the BaAuO2 (11-20) surface (P6_3/mmc) (6.3 Å thick) was studied in r2SCAN+D3(BJ), where its work function φ equals 4.50 eV.
Within PBEsol, the (10-10) surface of Zr3RuZn2 (P-3m1) (8.0 Å film) is found to have a work function φ of 3.83 eV.